r²SCAN+rVV10 run on VSi₂(11−21) (C40 structure)–Cu(111) interface finished: work of separation W_sep = 3.31 J/m2, effective work of adhesion min(W_sep, 2γ_metal) = 3.31 J/m2, equilibrium contact angle = 38 °, metal–substrate distance = 1.81 Å
r2SCAN meta-GGA run on crystalline Al₃Ti in contact with a-HfSiO₄, with 7 O/nm² at the interface (remark: a learned potential made the glass) finished: Φm,vac (separated metal slab) = 4.264 eV, rigid work of separation = 1.560 J/m2
r2SCAN meta-GGA run on Lu₃Mg in contact with a-SiO₂ (remark: a learned potential made the glass) finished: EWF = 3.317 eV, Φm,vac (separated metal slab) = 3.067 eV, rigid work of separation = 3.213 J/m2
HSE06 hybrid DFT run on substitutional Sb on Ge or Si sites at the Si₀.₅Ge₀.₅/Si(001) interface, 1.69·10¹⁴ at./cm² (remark: the alloy is an ordered stand-in) finished: E_seg (from bulk Si) = 0.00 eV, segregation energy E_seg from the Si₀.₅Ge₀.₅ interior = -0.05 eV, partitioning energy (bulk Si₀.₅Ge₀.₅ minus bulk Si) = 0.05 eV
r²SCAN+rVV10 run on Fm-3m CoSi2(111) on Fm-3m Cu(111) finished: work of separation W_sep = 3.15 J/m2, minimum interfacial distance = 2.20 Å, contact potential = 0.30 eV
r²SCAN+rVV10 run on hexagonal LaCu₂(0001)/α-Li₃N(10-10) (remark: this method failed a lab check: work of separation) finished: work of separation W_sep = 1.30 J/m2
r²SCAN+rVV10 run on hexagonal Zn(0001)/orthorhombic Cs₂P₃(111) finished: minimum interfacial distance = 2.46 Å, interface dipole potential = 1.81 eV
r²SCAN+rVV10 with HSE06 band edges run on tetragonal AgGaS₂(103)/tetragonal AgGaSe₂(103) heterointerface (remark: not checked against measurements) finished: valence band discontinuity ΔEv (positive if higher in AgGaS₂) = -0.46 eV, conduction band discontinuity ΔEc (positive if higher in AgGaS₂) = 0.43 eV
r²SCAN+rVV10 run on W(100)/HfSe₂ monolayer contact finished: unrelaxed W_sep = 1.905 J/m2, interlayer spacing at the contact = 2.378 Å, contact work function = 4.219 eV, shift of the vacuum level caused by the 2D overlayer = 0.586 eV
r²SCAN+rVV10 run on Pnnm CaBr2(010) on F-43m ScPdSb(110) finished: work of separation W_sep = 0.94 J/m2, minimum interfacial distance = 2.87 Å, interface dipole potential = -0.03 eV
HSE06 + SOC run on CdSe₀.₁₈₇₅S₀.₈₁₂₅/InP heterostructure on a (110) InP substrate (remark: this method failed a lab check: barrier for electrons) finished: conduction band discontinuity ΔEc (positive if higher in InP) = 0.214 eV
r²SCAN+rVV10 run on tetragonal Pd₄Se(001)/cubic BaSe(100) (remark: this method failed a lab check: work of separation) finished: work of separation W_sep = 1.42 J/m2
r²SCAN+rVV10 with HSE06 band edges run on R3m CsGeI3(11-20) on Ia-3 In2O3(110) finished: valence band discontinuity ΔEv (positive if higher in CsGeI₃) = 2.95 eV, conduction band discontinuity ΔEc (positive if higher in CsGeI₃) = 1.41 eV
a dielectric-dependent hybrid + SOC run on β-Ga₀.₅Al₁.₅O₃/β-Ga₁.₇₅Al₀.₂₅O₃ heterostructure on a (−201) β-Al₁.₂₅Ga₀.₇₅O₃ substrate finished: conduction band discontinuity ΔEc (positive if higher in β-Ga1.75Al0.25O3) = -1.102 eV, computed band gap of β-Ga0.5Al1.5O3 = 6.984 eV, computed band gap of β-Ga1.75Al0.25O3 = 5.501 eV
r2SCAN meta-GGA run on Mg/diamond(100) metal-semiconductor junction finished: specific interface energy γi = 3.02 J/m2
r²SCAN with HSE06 band edges run on VIr/c-BN(001) metal-semiconductor junction (remark: this method failed its lab check) finished: n-SBH = 3.84 eV, p-SBH = 1.94 eV
r²SCAN+rVV10 run on cubic YZn(110)/fergusonite GdNbO₄(010) finished: minimum interfacial distance = 2.17 Å, interface dipole potential = 0.11 eV
r²SCAN+rVV10 run on TiO₂(001) (anatase structure)–Os(0001) interface finished: metal–substrate distance = 2.02 Å
r²SCAN with HSE06 band edges run on Ag₃Sb/Si(100) metal-semiconductor junction (remark: this method failed its lab check) finished: n-SBH = 0.58 eV, p-SBH = 0.54 eV
r2SCAN meta-GGA run on LaSi/Si(100) metal-semiconductor junction, with Se segregation finished: specific interface energy γi = 0.24 J/m2
r²SCAN+rVV10 run on C40 NbGe₂(10-10)/orthorhombic BaTiO₃(010) finished: minimum interfacial distance = 1.89 Å, interface dipole potential = 0.18 eV
r2SCAN meta-GGA run on W₃Ir in contact with a-HfSiO₄ (remark: a learned potential made the glass) finished: Φm,vac (separated metal slab) = 4.272 eV, rigid work of separation = 1.974 J/m2
r²SCAN+rVV10 with HSE06 band edges run on P63/mcm Zr5Al3C(10-10) on P-4m2 HgCdTe2(100) [zincblende (110)] (remark: this method failed a lab check: a barrier's change between two metals on one substrate) finished: n-SBH = -0.48 eV, p-SBH = 0.91 eV
r²SCAN+rVV10 run on Hf-terminated SrHfO₃(101) (orthorhombic perovskite structure)–TiN(001) interface (remark: this method failed a lab check: a work of adhesion's change between two substrates) finished: work of separation W_sep = 2.52 J/m2, effective work of adhesion min(W_sep, 2γ_metal) = 2.52 J/m2